First-principles data

The Tc$_\text{Sn}$ defect in rutile tin(IV) oxide in P4$_{2}$/mnm, No. 136 (charge +2, spin 1/2, about D2h symmetry, nucleus: Tc with 6 O at 1.89 to 1.93 Å, part of the defect and with the most spin) was studied in r2SCAN on HSE06 geometries (remark: not checked against measurements), where its quadrupole coupling eQVzz/h of ⁹⁹Tc equals -23.9 MHz.

Within r2SCAN+rVV10, a C atom (bonded to 3 H and N; one of 6 alike) of intact adsorbed ZrCp(NMe2)3 on clean Cu(111) (areal coverage of 0.67 per square nanometer) is found to have a shortest bond length C-H of 1.09 Å, a longest bond length C-H of 1.10 Å, a bond length C-N of 1.46 Å and a height above the adsorbate-free surface's top heavy atom of 2.8 Å.

Within rev-vdW-DF2, IrCl(CO)$_{3}$* on Si-terminated IrSi(011) (b < a < c) at a preadsorbed I coverage of 7.6 nm⁻² (in-plane cell area 1.57 nm²) is found to have a longest Ir-C bond length within the adsorbate of 1.94 Å, a longest C-O bond length within the adsorbate of 1.15 Å and a Ir-Cl bond length within the adsorbate of 2.35 Å.

The Si$_\text{C}$-Ti$_\text{Si}$ complex in 4H-carborundum in P6$_{3}$mc, No. 186 (4H polytype, charge -1, spin 1/2, on the quasi-cubic site of C and the quasi-cubic site of Si, about Cs symmetry, nucleus: Si with 3 Si at 2.17 Å and 1 Ti at 2.35 Å, part of the defect, 2.35 Å from the atom with the most spin) was studied in DD-PBE0 on HSE06 geometries, where its net spin on the atom (in its Voronoi cell) equals 0.012 electrons.

Within ωB97M-V/C-PCM//B3LYP-D4, the aqueous cleavage of the Si-O bond of Si(OH)3-OAs(OH)2 (a cluster model of arsenic-doped oxide) by HO2⁻ (keeping its O-O bond) (explicit solvation by 3 further H2O, 1 mol dm⁻³ etchant, by an associative mechanism) (remark: this method missed its lab check) is found to have a Gibbs energy of the reactant complex relative to the separated reactants (25 °C) of -26.2 kJ/mol, a Gibbs energy of the first transition state relative to the separated reactants (Si-O forms, 25 °C) of 9.5 kJ/mol, a Gibbs energy of the intermediate relative to the separated reactants (adduct, 25 °C) of -4.1 kJ/mol, a Gibbs energy of the second transition state relative to the separated reactants (Si-O breaks, 25 °C) of 14.4 kJ/mol and a Gibbs energy of the product complex relative to the separated reactants (25 °C) of -22.2 kJ/mol.

The Au$_\text{Cd}$ defect in CdTe (cadmium(II) telluride) (N↑ − N↓ equivalent to 1 μB at q = 0 and 0 μB at q = -1) was studied in HISS, where its mass-weighted displacement ΔQ between the charge states (0/-1) equals 3.92 amu^½ Å and its largest displacement of an atom between the charge states (0/-1) equals 0.09 Å.

gaseous HfCl3(OiPr) (name: trichloro(isopropoxo)hafnium) was studied in binary-encounter-Bethe (BEB) theory on G0W0 levels//ωB97X-D3(BJ) (remark: not checked against measurements), where its total electron-impact ionization cross section at 100 eV equals 23.4 Å², its total electron-impact ionization cross section at 200 eV equals 18.4 Å², its total electron-impact ionization cross section at 500 eV equals 10.8 Å² and its total electron-impact ionization cross section at 1000 eV equals 6.50 Å².

The F$_\text{i}$ defect in ordered AlSb$_{0.5}$As$_{0.5}$ in P-4m2, No. 115 (ordered phase of the alloy) was studied in DD-RSH-CAM (remark: not converged with the cell's size; a lower state may be missing; spin-orbit coupling matters here, and is left out; a charge may not be stable; this method missed its lab check), where its transition level above valence band (+1/0) equals 0.17 eV, its transition level below conduction band (+1/0) equals 1.25 eV, its transition level above valence band (0/-1) equals 0.41 eV and its transition level below conduction band (0/-1) equals 1.01 eV.